Calculated properties

## ScAlBr6 (Fm-3m)
PBEsol results
calculated minimum direct band gap: 1.539 eV